Simulation summary

SG4 run on SrH4O2Br2 (space group C2/m) finished: harmonic average of the effective mass of holes over crystal directions = 1.995 m_e
LDA (VWN) run on intermetallic Mn2FePtPd2 (space group P4mm), +3% strain along [110], no Poisson relaxation (remark: not the ground state) finished: electronic DOS in a window of about ±0.2 eV centered on the Fermi energy = 0.705 states/eV per atom, spin polarisation of the electronic states near the Fermi level = -58.04 %, maximum site-projected spin moment = 3.912 Bohr magnetons
BLYP run on intermetallic Y2AuCd (space group Fm-3m) finished: bulk modulus K = 68 GPa
DFT (r2SCAN) run on O6RbSbV2 (space group I-42m), at a pressure of 3 GPa finished: net magnetization = 0.2 Bohr magnetons per atom
DFT (r2SCAN) run on WSe2 (tungsten diselenide) (space group P-6m2), under +1.8% shear between [11-20] and [1-100] (remark: doubtful) finished: electron band mass = 0.54 m_e
TASK run on CuGaO6Si2 (space group R3), +1% (0001) biaxial strain (remark: doubtful) finished: harmonic average of the effective mass of holes over crystal directions = 4.724 m_e
DFT (PBEsol) run on TiZn7 (space group Fm-3m) finished: electronic DOS in a window of about ±0.2 eV centered on the Fermi energy = 0.695 states/eV per atom
r2SCAN+SOC run on Sr2NiPt3Si4 (space group P-4m2) finished: electronic DOS in a window of about ±0.2 eV centered on the Fermi energy = 0.472 states/eV per atom